Computed values

HfxSi1−xO2 (x = 0.975) (space group P2_1/c), disordered solid solution; HSE; theoretical band gap with spin-orbit coupling: 5.68 eV; theoretical least direct gap: 5.78 eV
(GdxLa1−x)2Sn2O7 (x = 0.625) (space group Fd-3m), disordered solid solution; r²SCAN; volume: 13 Å³ per atom
ScAlTe3 (space group Ama2), (010) surface, ending in Te over Te and Al, from the bulk band edges; HSE; electron affinity: 4.2 eV
1T-PtS2 (space group P-3m1), Eu on Pt's site, in the growth that favours it most; r²SCAN+rVV10 with HSE06 band edges (remark: further charges may be stable); formation energy with Fermi level at valence band top (charge -2): 3.89 eV
Rb2SbB3O8 (space group P21/c), Be on B's site, site 4e at 0.1 0.17 0.71; r²SCAN with HSE06 band edges; unpaired electrons (charge +1): 0.00; unpaired electrons (charge 0): 1; unpaired electrons (charge -1): 0.00
(11-26) rhombohedral Cr2Se3 surface (space group R-3), top layer 3 Se, then Cr; r²SCAN; tensile surface stress averaged over directions: 0.9 N/m
wurtzite GaAs (space group P63mc), C on As's site, in the growth that favours it most; r²SCAN with HSE06 band edges; formation energy with Fermi level in mid gap: 1.43 eV
As2GeK2 (space group Ibam), vacancy on the germanium sublattice (VGe), Δμ at the growth limit of lowest defect ΔHf; r²SCAN+rVV10 with HSE06 band edges; formation energy with Fermi level in mid gap: 1.24 eV
NiPd3Si4 (space group P2_1/m), neutral vacancy on the silicon sublattice (VSi), Wyckoff 2e, x = 0.18, y = 0.25, z = 0.46, silicon-rich growth conditions; r²SCAN; defect formation energy: 0.5 eV
(110) Al4Ba3Pt4 surface (space group Cmcm), top layer Ba, then Pt; r²SCAN; work function: 2.3 eV
(001) Ba2Cu3O7Sm surface (space group Pmmm), top layer Ba, then O and, on the other side, top layer Cu, then 2 O; r²SCAN; mean surface energy: 0.80 J/m²; mean tensile surface stress averaged over directions: 1.7 N/m
MgO6Ru2 (space group P4_2/mnm), neutral vacancy on the magnesium sublattice (VMg), in the magnesium-rich limit; r²SCAN; unrelaxed formation energy: 8.24 eV; change of net moment: 0.0 μB
(100) Ba2In3Pd4Sn surface (space group P-4m2), top layer BaPd2InSn, then BaPd2In2 and, on the other side, top layer BaPd2In2, then BaPd2InSn; r²SCAN; mean surface energy: 0.77 J/m²; mean tensile surface stress averaged over directions: 0.7 N/m
CsK2Ho(PO4)2 (space group P-3m1), interstitial H; r²SCAN with HSE06 band edges (remark: 4f levels left out); transition level above valence band (+1/-1): 4.68 eV; transition level below conduction band (+1/-1): 2.12 eV
HgCdTe2 (space group Pmn21), N on Te's site, site 2a at 0 0.42 0.87; r²SCAN+rVV10 with HSE06 band edges; transition level above valence band (0/-1): 0.04 eV; transition level below conduction band (0/-1): 0.68 eV
Co3IrSe4Th8 (space group R-3m), neutral vacancy on the thorium sublattice (VTh), Wyck. 18h, x/a = 0.16, y/b = 0.84, z/c = 0.1, Th-rich chemical potentials; r²SCAN+rVV10; defect formation energy: 3.1 eV
(110) half-Heusler AuScSn surface (space group F-43m), top layer AuScSn, then AuScSn, from the bulk band edges; HSE; ionization potential: 4.3 eV
AgHg2AlS4 (space group I-42m), Hg vacancy; r²SCAN with HSE06 band edges (remark: further charges may be stable); transition level above valence band (+4/+2): 0.03 eV; transition level below conduction band (+4/+2): 1.54 eV; transition level above valence band (+2/0): 0.53 eV; transition level below conduction band (+2/0): 1.04 eV; transition level above valence band (0/-1): 0.60 eV; transition level below conduction band (0/-1): 0.97 eV
Bi25GaO39 (space group P1), substitutional nitrogen on the oxygen site (NO), crystallographic site 1a located at 0.32, 0.53, 0.42; r²SCAN with HSE06 band edges; emission width at 300 K (electron capture at charge 0): 0.48 eV
C14 TiCr2 (space group P63/mmc), (10-11) surface, ending in half a plane of Cr over TiCr; r²SCAN; surface energy: 3.2 J/m²
(100) O5SrTi2 surface (space group C2), top layer O, then Sr, from the bulk band edges; r²SCAN; electron affinity: 4.2 eV
Ba2CaO6U (space group C2/m), calcium-on-uranium antisite (CaU); r²SCAN with HSE06 band edges; transition level above valence band (-1/-2): 1.83 eV; transition level below conduction band (-1/-2): 2.28 eV; transition level above valence band (-2/-3): 2.02 eV; transition level below conduction band (-2/-3): 2.09 eV; transition level above valence band (-3/-4): 2.18 eV; transition level below conduction band (-3/-4): 1.93 eV
LiCa2InGe2 (space group Pnma), (001) surface, ending in LiCaGe over In, from the bulk band edges; r²SCAN; ionization potential: 2.9 eV
Ba2VO(PO4)2 (space group C2/c), (20-1) surface, ending in half a plane of Ba2O2 over OP, 2 O, VO, 2 O, OP, Ba2O2 and OP, from the bulk band edges; r²SCAN+U; electron affinity: 2.5 eV
Te3Y2 (space group R-3m), substitutional hafnium on the yttrium site (HfY); r²SCAN+rVV10 with HSE06 band edges (remark: further charges may be stable); transition level above valence band (+1/0): 1.45 eV; transition level below conduction band (+1/0): 0.06 eV
double perovskite Ca2INaO6, sodium-on-calcium antisite (NaCa), in equilibrium with the competing phases the host would decompose into; r²SCAN with HSE06 band edges (remark: further charges may be stable); formation energy with Fermi level in mid gap: 0.60 eV
(110) F6Mn2Zn surface (space group P4_2/mnm), top layer 3 F, then Zn2Mn4F6; r²SCAN+U; moment within spheres of topmost atoms (Mn): 4.16 μB
MgHg2S3 (space group Imm2), Cr on Mg's site; r²SCAN+rVV10 with HSE06 band edges; zero phonon line (electron capture at charge +2): 0.99 eV; relaxation energy (electron capture at charge +2): 0.50 eV; mean phonon energy (electron capture at charge +2): 31 meV; lower bound on the Huang Rhys factor (electron capture at charge +2): 16.2; classical barrier to nonradiative capture (electron capture at charge +2): 0.12 eV; emission peak if radiative (electron capture at charge +2): 0.49 eV
N2PtS2 (space group C2/m), vacancy on the nitrogen sublattice (VN); r²SCAN+rVV10 with HSE06 band edges; unpaired electrons (charge +1): 0.00; unpaired electrons (charge 0): 1; unpaired electrons (charge -2): 1
Ba2LaRu0.5Bi0.5O6 (space group P-1), disordered solid solution; r²SCAN; mean nearest neighbour distances (Ru–O): 1.97 Å; mean nearest neighbour distances (Bi–O): 2.10 Å
MnAlSi (space group I4mm), Sb on Si's site; r²SCAN with HSE06 band edges (remark: further charges may be stable); zero phonon line (hole capture at charge 0): 1.48 eV; relaxation energy (hole capture at charge 0): 0.17 eV; mean phonon energy (hole capture at charge 0): 41 meV; lower bound on the Huang Rhys factor (hole capture at charge 0): 4.1; classical barrier to nonradiative capture (hole capture at charge 0): 2.52 eV; emission peak if radiative (hole capture at charge 0): 1.31 eV
wurtzite GaN (space group P6_3mc), arsenic–magnesium complex (AsN–MgGa); r²SCAN (remark: As_N–Mg_Ga(+3) has rearranged away from the named sites; As_N–Mg_Ga can rearrange into a lower defect); transition level above valence band (+3/0): -0.17 eV